* missing O atom near the interface of amorphous Al2O3 with amorphous InGaZn4O7, at a depth of 0.2 Å in amorphous InGaZn4O7 from interface 2, with 1 Al, 1 In and 1 Zn nearest neighbors: HSE06 hybrid DFT (remark: one site in one model; a lower structure may be missing; this method missed its lab check) effective correlation energy U for defect charge q = +1 -0.62 eV
* missing O atom near the interface of amorphous HfO2 with amorphous Al2O3, 0.5 Å from interface 2 in a-HfO2, coordinated by 1 Al and 3 Hf: TASK (remark: one site in one model; not converged with the cell's size; a lower structure may be missing; the same calculation in HSE06 missed its lab check) effective correlation energy U for defect charge q = +1 -0.63 eV